formula & space group & system & method & result \\
\hline
TiVB$_{3}$ & I4$_{1}$/amd & spin-paired calculation & r²SCAN & density 5.03 g/cm³; cohesive energy 6.57 eV/atom; states at Fermi level 0.182 per eV per atom \\
SrSi$_{2}$S$_{5}$ & I-42d & - & r²SCAN & density 2.65 g/cm³; energy above competing phases -5 meV/atom; cohesive energy 4.47 eV/atom \\